DFT results

Q: What does LDA give for Ga4ZrSc (space group F-43m)?
A: The density of states within about 0.2 eV of the Fermi level is 0.422 states/eV per atom.